Calculated properties

formula & space group & case & functional & remark & result \\
\hline
(CH₃)₃CNH₂(ads) → (CH₃)₃CNH(ads) + H(ads) on Mo(110) at a PF₃ precoverage of 3.6 nm⁻² & - & supercell area of 1.12 nm² & harmonic transition-state theory on RPBE//rev-vdW-DF2 & any barrier to entering the layer is left out; may be too fast, as any rise to the separated fragments isn't counted & decadic logarithm of the reactive sticking coefficient at 300 °C in the absence of blocking by the layer -11.7 \\
amorphous SiO2 with 4.1 F per nm² & - & etch step (*O)2SiF2 + CF2(g) → (*O)SiF2-CF2-*O (CF2 inserting into the Si-O back bond; once the site has reacted with 1 HF), at a site with one Si that starts bonded to F at 1.56, F at 1.57, O at 1.60 and O at 1.60 Å, whose 1.60 Å bond breaks, 1.45 nm² cell & r2SCAN+rVV10 & one patch of a glass that a learned potential made; one site of one small amorphous model; the surface is metastable, as it has a lower form; charges from the smooth valence density & total Bader charge Q of the gas-derived atoms in the TS structure -0.14 e; total Bader charge of the gas-derived atoms in the adsorbed product state -0.11 e \\
initially bare α-Al2O3(1-102), after adsorbing 12.3 HF per nm² & - & reaction HF(g) → HF(surface, split or whole), 1.22 nm² cell & rev-vdW-DF2//r2SCAN+rVV10 & not checked against measurements; a rebuilt layer, which a real surface needn't reach & mean ΔE_rxn from zero up to this coverage -1.60 eV; mean reaction energy between 8.2 nm⁻² and this coverage -0.76 eV \\
gaseous GeMeEt & - & name: ethyl(methyl)germanium & G0W0@ωB97X-D3(BJ)//ωB97X-D3(BJ) & - & negative of the energy of occupied level 1 relative to vacuum, counted from the highest, degenerate levels grouped 8.2 eV; negative of the energy of occupied level 2 relative to vacuum, counted from the highest, degenerate levels grouped 10.1 eV; negative of the energy of occupied level 3 relative to vacuum, counted from the highest, degenerate levels grouped 12.6 eV; negative of the energy of occupied level 4 relative to vacuum, counted from the highest, degenerate levels grouped 12.9 eV; negative of the energy of occupied level 5 relative to vacuum, counted from the highest, degenerate levels grouped 14.1 eV; negative of the energy of occupied level 6 relative to vacuum, counted from the highest, degenerate levels grouped 15.2 eV \\
the aqueous cleavage of the Si-N bond of SiF3-N(SiH3)2 (a cluster model of silicon nitride) by water & - & 1 further explicit water, in pure water, associative path & PBE0-D3(BJ)/SMD//B3LYP-D4 & this method missed its lab check & Gibbs free energy of the reactant complex relative to the separated reactants at 25 °C 27.4 kJ mol⁻¹; ΔG for forming the first intermediate, an adduct, from the separate reactants at 25 °C 20.7 kJ mol⁻¹; Gibbs free energy change from the isolated reactants to the second transition state (involving 2 H transfers) at 25 °C 60.4 kJ mol⁻¹; ΔG(IM2) relative to isolated reactants (adduct, T = 25 °C) 5.1 kJ mol⁻¹; relative Gibbs energy of TS3 (Si-N scission, 25 °C, separated reactants = 0) 12.9 kJ mol⁻¹; Gibbs free energy change from the separated reactants to the product complex at 25 °C -9.1 kJ mol⁻¹ \\
RhH(CO)₄(ads) → Rh(CO)₄(ads) + H(ads) on Rh(111) at a CO precoverage of 6.0 nm⁻² & - & supercell area of 1.01 nm² & harmonic transition-state theory on RPBE//rev-vdW-DF2 & a ligand is bound by another atom than usual; an adsorbed state may be short-lived; it may split as it lands; the layer rearranges into a higher form than its reference, and a lower one may exist & log10(kf/s⁻¹) at 200 °C 10.7; log10(kf/s⁻¹) at 300 °C 11.1; log10(kf/s⁻¹) at 400 °C 11.4 \\
the gas-phase ligand exchange Nb((CH3)3CN)(N(CH3)2)3 + Zn(C2H5)2 → Nb((CH3)3CN)(N(CH3)2)2(C2H5) + Zn(N(CH3)2)(C2H5) & - & - & PW6B95-D3(BJ)//ωB97X-D3(BJ) & not checked against measurements & ΔH of reaction at 298 K 64.6 kJ mol⁻¹ \\
Ir & Fm-3m, cubic & random distribution of Re on the Ir sublattice, mean over directions with stationary atoms, 2.9 defects for every 100 sites of the host lattice & r2SCAN + Kubo-Greenwood on PBEsol geometries & spin-orbit coupling, which is left out, would probably raise it & ρ_res 4.0 μΩ cm; ρ_res/c (c = defect concentration) 1.4 μΩ cm per % of sites \\
stibnite (Sb₂S₃) & - & Sc dopant on a Sb site (ScSb), 4c Wyckoff site, 5 S neighbors at an average of 2.70 Å, chemical potentials referenced to the elemental phases (Δμi = 0) & r2SCAN+rVV10 with HSE06 band edges & not checked against measurements & formation energy (EF = Eg/2) -4.11 eV; favoured charge state with the Fermi energy at the middle of the band gap 0.00 e \\
bare (0001)-oriented Ru & - & band of the antisymmetric W-F stretch of F bonded to Ru and W (the lower in wavenumber of 2 such; one mode per cell) at the reacting site after the step WF6 → WF5* + F*, 1.0 nm² surface cell & PBEsol & such values missed their lab check in r2SCAN+rVV10; the product may have lower forms & harmonic wavenumber 402 cm^-1 \\
bare C54-TiSi2(001) & - & surface Si atom (bonded to 3 Ti, and to O of the adsorbate; 0.1 Å above the adsorbate-free surface's top heavy atom) beside reacted SO2 (split into 2 × O (on Si and Ti) and S (on Si and Ti)), coverage 0.64 per nm² & r2SCAN ΔSCF on r2SCAN+rVV10 geometries & its lab check passed, but had no case like this; the thin slab distorts; the surface is metastable, as it has a lower form; other products may be lower & Si 2p3/2 binding energy (referenced to the Fermi level, calibrated to one measured line) 100.00 eV; Si 2p3/2 core-level shift with respect to the substrate line 1.03 eV; initial-state term of ΔEB(Si 2p3/2) relative to the substrate line 0.95 eV; final-state contribution to the Si 2p3/2 core-level shift relative to the substrate peak 0.08 eV \\
macedonite (PbTiO₃) & - & Pt interstitial defect (Ptᵢ) & r2SCAN & this charge state isn't settled & nearest-neighbor Pt-O distance (charge state +4) 2.03 Å \\
InN(0001) with H background coverage around the reaction site & - & reaction GaCl3(g) + NH2* → NH(GaCl2)* + HCl(g) (exchange with a surface group; the two bonds swap partners) at a surface In atom, 0.75 ML H coverage, H on an adjacent In, 1.30 nm² surface cell & r2SCAN+rVV10 & other bonds change too; the saddle may be that of another motion; the surface rearranged as it relaxed & ΔZPE of the activation barrier (from an intermediate) -0.18 eV; ZPE correction to the apparent activation barrier, measured from the separated reactants -0.13 eV \\
reaction SiIN(C(CH3)(NCH3))(CH3)* → Me-amd* + SiI* on Sc/Si-terminated ScSi(010) (axes c < a < b) & - & Me-amd: N,N'-dimethylacetamidinate & RPBE//rev-vdW-DF2 & not checked against measurements & reaction energy at infinite separation of the adsorbed species -1.79 eV \\
gaseous ZrOCl2 & - & name: dichlorooxozirconium & binary-encounter-Bethe (BEB) theory on G0W0 levels//ωB97X-D3(BJ) & not checked against measurements & 100 eV total electron ionisation (EI) cross-section 12.3 Å²; 200 eV total electron ionisation (EI) cross-section 9.78 Å²; 500 eV total electron ionisation (EI) cross-section 5.75 Å²; 1000 eV total electron ionisation (EI) cross-section 3.48 Å² \\
bare (10-10) face of AlN & - & Si atom (in Cl2HSi; bonded to H and 2 Cl, and to N of the surface) of reacted SiHCl3 (split into Cl2HSi (on Al and N) and Cl (on Al)), surface concentration Γ = 1.08 nm⁻² & r2SCAN ΔSCF on r2SCAN+rVV10 geometries & not checked against measurements; other products may be lower & Si 2p3/2 binding energy shift vs. gaseous SiHCl₃ (reference Si bonded to H and 3 Cl) -1.99 eV; initial-state term of the Si 2p3/2 core-level binding-energy shift relative to Si with one H and 3 Cl neighbours in gaseous SiHCl₃ -0.58 eV; final-state effect on the Si 2p3/2 BE shift, referenced to Si bonded to H and 3 Cl in the gas-phase SiHCl₃ molecule -1.41 eV \\